{"compound": "bimolecular gas-phase exchange PtCl2(CO)2 + In(CH3)3 → Pt(CH3)Cl(CO)2 + In(CH3)2Cl", "method": "ωB97X-D3(BJ)", "Pt-C distance (new bond in the first product) [Å]": 2.07, "Pt-C Mayer bond order (new bond in the first product)": 0.87, "Hirshfeld charge on the Pt in the first product [e]": 0.30, "In-Cl distance (new bond in the second product) [Å]": 2.36, "In-Cl Mayer bond order (new bond in the second product)": 0.92, "Hirshfeld charge on the In in the second product [e]": 0.62}
{"compound": "the product complex of the gas-phase ligand exchange Pt(CH3)2(cod) + Al(C2H5)3 → Pt(C2H5)(CH3)(cod) + Al(C2H5)2(CH3)", "system": "singlet; cod: 1,5-cyclooctadiene", "method": "ωB97X-D3(BJ)", "Pt-C distance (bond that the reaction breaks) [Å]": 3.76, "Pt-C Mayer bond order (bond that the reaction breaks)": 0.00, "Al-C distance (bond that the reaction breaks) [Å]": 3.15, "Al-C Mayer bond order (bond that the reaction breaks)": 0.08, "Pt-C distance (bond that the reaction forms) [Å]": 2.06, "Pt-C Mayer bond order (bond that the reaction forms)": 0.90}
{"compound": "gas-phase protolysis Pt(CH3)2(cod) + (CH3)2NNH2 → Pt(CH3N(CH3)NH)(CH3)(cod) + CH4", "system": "cod: 1,5-cyclooctadiene", "method": "ωB97X-D3(BJ)", "Pt-C distance (reacting bond in the first reactant) [Å]": 2.06, "Pt-C Mayer bond order (reacting bond in the first reactant)": 0.93, "Hirshfeld charge on the Pt in the first reactant [e]": 0.36, "H-N distance (reacting bond in the second reactant) [Å]": 1.01, "H-N Mayer bond order (reacting bond in the second reactant)": 0.99}
{"compound": "the gas-phase protolysis Pt(MeCp)(CH3)(NH2)2 + NH3 → Pt(MeCp)(NH2)3 + CH4", "method": "ωB97X-D3(BJ)", "Pt-C distance (reacting bond in the first reactant) [Å]": 2.04, "Pt-C Mayer bond order (reacting bond in the first reactant)": 0.93, "Hirshfeld charge on the Pt in the first reactant [e]": 0.56, "H-N distance (reacting bond in the second reactant) [Å]": 1.01, "H-N Mayer bond order (reacting bond in the second reactant)": 1.00}